Simulation summary

Formula; Symmetry; Method; Volume per atom [Å³ per atom]
GeSn₂N₄; P2₁/m; r2SCAN; 15.2